First-principles data

Task: estimate the DFT-HSE06 result for an oxygen–oxygen defect pair (OC–OC) in 4H-SiC [P63mc, No. 186] (4H polytype, charge -1, spin 1/2, on the hexagonal site of C and the hexagonal site of C, about C1 symmetry, nucleus: O with 3 Si at 1.74 to 1.93 Å, part of the defect, 3.97 Å from the atom with the most spin).
Answer: local p-channel spin population (PAW-sphere projection) 0.002 electrons

Q: What does DFT-HSE06 give for a ruthenium dopant on an indium site (RuIn) in cubic In2O3 (charge +2, spin 3/2, on the In site with 6 O at a mean 2.18 Å, about S6 symmetry, nucleus: O with 1 Ru at 1.96 Å and 3 In at 2.24 to 2.33 Å, 1.96 Å from the atom with the most spin, mean of 6 alike)?
A: The local p-channel spin population (PAW-sphere projection) is 0.064 electrons.

Task: estimate the DFT-HSE06 result for an iron dopant on a titanium site (FeTi) in anatase TiO2 (charge 0, spin 2, about D2d symmetry, nucleus: O with 2 Ti at 1.91 to 1.95 Å and 1 Fe at 1.96 Å, 1.96 Å from the atom with the most spin, mean of 4 alike).
Answer: local p-channel spin population (PAW-sphere projection) 0.056 electrons

Task: estimate the DFT-HSE06 result for a gallium dopant on an aluminum site (GaAl) in sapphire (Al2O3) (charge -1, spin 1/2, about C3 symmetry, nucleus: O with 3 Al at 1.81 to 1.92 Å, 2.26 Å from the atom with the most spin, mean of 3 alike) (remark: this charge is never the stable one).
Answer: local p-channel spin population (PAW-sphere projection) 0.024 electrons

Q: What does DFT-HSE06 give for a fluorine–vacancy defect pair (FO–VGe) in rutile GeO2 (charge -2, spin 1/2, about Cs symmetry, nucleus: O with 2 Ge at 1.91 Å, with the most spin)?
A: The local p-channel spin population (PAW-sphere projection) is 0.715 electrons.

Task: estimate the DFT-HSE06 result for a chlorine dopant on a nitrogen site (ClN) in 2H-AlN (charge -1, spin 1/2, about Cs symmetry, nucleus: N with 4 Al at 1.88 to 1.99 Å, 1.99 Å from the atom with the most spin, mean of 2 alike).
Answer: local p-channel spin population (PAW-sphere projection) 0.012 electrons

Q: What does DFT-HSE06 give for Al on Si's site in Si2N2O [Cmc21] (charge 0, spin 1/2, about C1 symmetry, nucleus: N with 2 Si at 1.68 to 1.70 Å and 1 Al at 1.81 Å, 2.89 Å from the atom with the most spin)?
A: The local p-channel spin population (PAW-sphere projection) is 0.039 electrons.

Task: estimate the DFT-HSE06 result for a ruthenium dopant on a hafnium site (RuHf) in monoclinic HfO2 (charge -3, spin 1/2, about C1 symmetry, nucleus: O with 3 Hf at 2.02 to 2.12 Å, 2.99 Å from the atom with the most spin) (remark: this charge is never the stable one).
Answer: local p-channel spin population (PAW-sphere projection) 0.014 electrons

Q: What does DFT-HSE06 give for a tungsten–vacancy defect pair (WIn–VZn) in InGaZnO4 [P2/m, No. 10] (Ga and Zn ordered in rows, charge +2, spin 1/2, on the In site with 6 O at a mean 2.19 Å, about C1 symmetry, nucleus: O with 1 Ga at 1.87 Å and 1 Zn at 2.00 Å, with the most spin) (remark: not fully relaxed)?
A: The local p-channel spin population (PAW-sphere projection) is 0.693 electrons.

Task: estimate the DFT-HSE06 result for a carbon–magnesium defect pair (CO–MgSi) in quartz (SiO2) [P3221, No. 154] (charge 0, spin 1, about C1 symmetry, nucleus: O with 2 Si at 1.62 Å, 2.97 Å from the atom with the most spin) (remark: the ground state is unsure).
Answer: local p-channel spin population (PAW-sphere projection) 0.009 electrons

Task: estimate the DFT-HSE06 result for a native silicon interstitial (Si_i) in beta-Si3N4 (charge +3, spin 1/2, about Cs symmetry, nucleus: N with 3 Si at 1.74 Å, 3.36 Å from the atom with the most spin).
Answer: local p-channel spin population (PAW-sphere projection) 0.021 electrons

Task: estimate the DFT-HSE06 result for a nitrogen dopant on an oxygen site (NO) in hafnon (HfSiO4) (charge +2, spin 1/2, about C1 symmetry, nucleus: O with 1 N at 1.41 Å, 1 Si at 1.77 Å and 2 Hf at 2.46 to 2.49 Å, 1.41 Å from the atom with the most spin) (remark: a lower, rearranged state exists).
Answer: local p-channel spin population (PAW-sphere projection) 0.044 electrons

Task: estimate the DFT-HSE06 result for a vacancy on the oxygen sublattice (VO) in HfZrO4 [Pc, No. 7] (polar orthorhombic phase, Hf and Zr in alternate (001) planes, charge -1, spin 1/2, on the O site with 2 Hf and 2 Zr at a mean 2.19 Å, about C1 symmetry, nucleus: O with 2 Hf at 2.04 to 2.12 Å and 1 Zr at 2.15 Å, 4.39 Å from the atom with the most spin).
Answer: local p-channel spin population (PAW-sphere projection) 0.008 electrons

Q: What does DFT-HSE06 give for a hydrogen–hydrogen defect pair (H_i–H_i) in hexagonal La2O3 [P-3m1, No. 164] (charge -1, spin 1/2, about C2 symmetry, nucleus: O with 4 La at 2.35 to 2.47 Å and 1 H at 2.46 Å, 2.46 Å from the atom with the most spin, mean of 2 alike) (remark: this charge is never the stable one)?
A: The local p-channel spin population (PAW-sphere projection) is 0.051 electrons.

Q: What does DFT-HSE06 give for a vacancy–hydrogen defect pair (V_Zn–H_i) in B4 ZnO (charge 0, spin 1/2, about C1 symmetry, nucleus: O with 3 Zn at 1.90 to 1.91 Å, 3.46 Å from the atom with the most spin, mean of 2 alike)?
A: The local p-channel spin population (PAW-sphere projection) is 0.017 electrons.

Task: estimate the DFT-HSE06 result for Cu on Ga's site in β-Ga2O3 [C2/m] (charge -1, spin 1/2, on the Ga site with 6 O at a mean 2.00 Å, about C1 symmetry, nucleus: O with 2 Ga at 1.80 to 1.88 Å and 1 Cu at 2.08 Å, 2.08 Å from the atom with the most spin).
Answer: local p-channel spin population (PAW-sphere projection) 0.016 electrons

Q: What does DFT-HSE06 give for an oxygen divacancy (VO–VO) in cubic Y2O3 [Ia-3, No. 206] (charge +1, spin 1/2, about C2 symmetry, nucleus: O with 4 Y at 2.23 to 2.34 Å, 4.68 Å from the atom with the most spin, mean of 2 alike)?
A: The local p-channel spin population (PAW-sphere projection) is -0.004 electrons.

Task: estimate the DFT-HSE06 result for an oxygen–titanium divacancy (VO–VTi) in tetragonal SrTiO3 [I4/mcm, No. 140] (charge -1, spin 1/2, on the O site with 4 Sr and 2 Ti at a mean 2.49 Å, about C1 symmetry, nucleus: O with 1 Ti at 2.00 Å and 4 Sr at 2.49 to 3.06 Å, with the most spin) (remark: this charge is never the stable one; some of the distortion may be the host's own).
Answer: local p-channel spin population (PAW-sphere projection) 0.622 electrons